Within PBE0, ordered YSc0.5In0.5N2 (space group Cmmm) (+2.4% (001) biaxial strain) is found to have a theoretical electronic band gap of 2.44 eV.
Within HSE06, Ag2InGaSe2Te2 (space group C2) (+1% biaxial strain in the (001) plane) is found to have a theoretical electronic band gap of 1.09 eV.
Within PBEsol, Ge1 Mg1 S1 Se3 Zn1 (space group P1) is found to have a theoretical electronic band gap of 1.57 eV.
TiFeCo3Au (space group R3m) was studied in PBEsol+DMFT, where its theoretical electronic band gap equals 0.00 eV.
Within M08-SO, ScBiO4 (space group C2/c) is found to have a theoretical electronic band gap of 5.14 eV.
Within TASK, Sr3As2 (space group P-3m1) is found to have a theoretical electronic band gap of 1.55 eV.
ordered Mg0.5Zn0.5SnO3 (space group Imm2) was studied in HSE06, where its theoretical electronic band gap equals 2.63 eV.
O6 Pb1 Pt1 W1 (space group P312) was studied in LDA, where its theoretical electronic band gap equals 1.56 eV.